SnKAs [P63mc], (0001) surface by r2SCAN (remark: may be polar) -> specific surface energy 0.4 J/m^2
PdCo3 [P63/mmc], (20-21) surface by r2SCAN -> specific surface energy 2.2 J/m^2
V4Ti2O9 [C2/c], (112) surface by r²SCAN+U+rVV10 -> specific surface energy 1.6 J/m^2
Ta2N3 [P21/m], (101) surface by r2SCAN -> specific surface energy 1.8 J/m^2
PdY2As2 [P63mc], (10-10) surface by r2SCAN -> specific surface energy 1.2 J/m^2
SnHgCuAgSe4 [I-4], (101) surface by r2SCAN -> specific surface energy 0.3 J/m^2
Sn4Ga8ZnMg3N16 [I-4m2], (101) surface by r2SCAN (remark: may be polar) -> specific surface energy 2.2 J/m^2
SnCuLi2 [F-43m], (331) surface by r2SCAN -> specific surface energy 0.8 J/m^2
GeSiS4 [I222], (010) surface by r2SCAN -> specific surface energy 0.0 J/m^2
Zr2Co17 [R-3m], (10-11) surface by r2SCAN -> specific surface energy 2.3 J/m^2
thortveitite-type V2Cd2O7, (110) surface by r2SCAN -> specific surface energy 0.5 J/m^2
Nb10Ge7 [P-31m], (21-30) surface by r2SCAN (remark: perhaps lowered by a distortion) -> specific surface energy 2.0 J/m^2
rutile-type RhO2, (210) surface by r2SCAN -> specific surface energy 1.8 J/m^2
HfIr2 [Cmmm], (311) surface by r2SCAN -> specific surface energy 2.5 J/m^2
chalcopyrite GaCuS2, (110) surface by r2SCAN -> specific surface energy 0.5 J/m^2
AlCd2AgO4 [Pmn21], (110) surface by r2SCAN -> specific surface energy 0.8 J/m^2
AuEr2 [Pnma], (210) surface by r2SCAN -> specific surface energy 1.2 J/m^2
Cu5Ge2Se7 [C2], (112) surface by r2SCAN -> specific surface energy 0.5 J/m^2
alpha-Ta5Si3, (111) surface by r2SCAN -> specific surface energy 2.8 J/m^2
VInO4-V, (111) surface by r²SCAN+rVV10 -> specific surface energy 1.1 J/m^2
ZnCN2 [R-3m], (11-26) surface by r2SCAN -> specific surface energy 0.6 J/m^2
SnGeSe2 [Pmc21], (110) surface by r²SCAN+rVV10 -> specific surface energy 0.4 J/m^2
Ag2Y [I4/mmm], (110) surface by r2SCAN -> specific surface energy 1.0 J/m^2
CdHgPCl [Pmma], (001) surface by r²SCAN+rVV10 -> specific surface energy 0.2 J/m^2
A15 V3As [Pm-3n], (211) surface by PBEsol -> specific surface energy 2.5 J/m^2
CuRh3La2 [R-3m], (12-32) surface by r2SCAN -> specific surface energy 1.3 J/m^2
Cd5TeS4 [I-4], (130) surface by r2SCAN -> specific surface energy 0.5 J/m^2
Ba4Ag4Si2Te9 [Pbam], (111) surface by r2SCAN (remark: perhaps lowered by a distortion) -> specific surface energy 0.4 J/m^2
Rh4HoSi2 [Pnma], (410) surface by r2SCAN -> specific surface energy 1.8 J/m^2
Ba3P2Se4O4 [P-1], (010) surface by r2SCAN -> specific surface energy 0.3 J/m^2
Fe4Mn8Y [Cm], (10-1) surface by r2SCAN -> specific surface energy 2.0 J/m^2
PtNi6Hf2 [C2/m], (110) surface, no spin by r2SCAN -> specific surface energy 2.3 J/m^2